DFT results

Formula	Space group	System	Method	Remark	Result	measured
α-SrSiO3	C2/c	-	HSEsol	-	formation energy -3.21 eV per atom	formation enthalpy -371.2 kcal/mol (single crystal, 298 K)
Cr3Ni5	Cmmm	-	DFT (r2SCAN)	-	magnetic moment 0.56 μB per atom	-
Sr3Mg4Si4	Immm	beryllium at an interstitial site	DFT (r2SCAN)	-	volume that one added Be atom takes up 23.2 Å³; change of the cell's net moment with one Be atom added 0.00 μB	-
Th3Pd12Hg	Im-3m	-	DFT (r2SCAN)	-	shear modulus 56 GPa; Young's modulus 149 GPa	-
Zn2As2O7	C2/c	-	DFT (r2SCAN)	-	density 4.84 g/cm³; energy above competing phases 0 meV/atom; cohesive energy 4.08 eV/atom	-
HfTe(10-11) surface	R-3m	-	r²SCAN+rVV10	-	work function 4.79 eV	-
Ra2HoBiO6	Fm-3m	-	hybrid DFT (HSE06)	4f levels left out	computed least direct gap 3.43 eV	-
La2GaGe2	C2/m	-	r²SCAN+rVV10	-	volume 25.0 Å³ per atom	-
MgNi4O8	Imm2	-	r²SCAN+U	-	volume 10.1 Å³ per atom	-
TiFeB3	Cmcm	-	DFT (r2SCAN)	-	formation energy -0.73 eV per atom	-
Mo2SbS2	P21/m	(10-1) surface	DFT (r2SCAN)	-	adsorption energy of whole H2O in r2SCAN -0.67 eV	-
Tc2Al	I4/mmm	-	derived from r²SCAN, and from the RPA on the lowest face (on RPBE's orbitals, with r²SCAN's relaxation)	-	ratio of shear modulus times atomic spacing to surface energy by the RPA 11.4	-
CuZn2GaTe4	I-42m	-	hybrid DFT (HSE06)	-	computed least direct gap 1.70 eV; computed band gap with spin-orbit coupling 1.44 eV	-
Sc2CoCuSn2	P3m1	-	DFT-LDA	-	bulk modulus 112 GPa	-
Ag2PbSe2	P-3m1	(10-11) surface	band alignment in G0W0 (on r²SCAN's bands)	-	ionisation energy by G0W0 5.54 eV; electron affinity by G0W0 at the most stable face 4.65 eV	-
Ca7AlMo8O32	P1	-	DFT (r2SCAN)	-	shear modulus 35 GPa; Young's modulus 91 GPa	-
Sc4V23FeGe24	C2	-	DFT (r2SCAN)	the magnetic order is undecided	largest atomic moment 2.63 μB; magnetisation 0.04 T; size of the spin polarisation at Fermi level 20 %; lead of parallel spins over the best other order 1 meV per magnetic atom	-
Cu2HgSnTe4	I-4	neutral vacant mercury site, under mercury-rich conditions	r²SCAN+rVV10	-	formation energy 0.71 eV	-
CaTi(BO3)2	R-3	-	DFT (r2SCAN)	-	density 3.27 g/cm³; energy above competing phases 4 meV/atom; cohesive energy 6.64 eV/atom	-
TiWB2	Amm2	-	DFT (r2SCAN)	-	elongation of the equilibrium shape 1.03; flatness of the equilibrium shape 1.07; share of the equilibrium shape on its main form of face 49.7 %; mean surface energy of the equilibrium shape 3.54 J/m²; formation energy of a 5 nm particle -0.538 eV per atom; sphericity of the equilibrium shape 0.94	-
GdV2O4	Imma	-	hybrid DFT (HSE06)	-	volume 11.5 Å³ per atom	-
Gd3CuO6	P-1	-	r²SCAN+U	-	magnetisation 0.00 T; lead of parallel spins over the best other order -3 meV per magnetic atom	-
TiGeTe6	C2/m	gallium at an interstitial site	a hydrogen-like model (on r²SCAN+rVV10's band mass)	a hydrogen-like estimate	defect's donor level, below the conduction-band bottom 0.00 eV; defect's deepest level, from the nearer band edge 0.00 eV	-
ZnP	Pbca	-	the study of doping limits (r²SCAN, against HSE06's band edges)	-	n-type doping limit below the conduction-band bottom 0.38 eV; p-type doping limit above the valence-band top -0.67 eV; lower doping limit -0.67 eV	-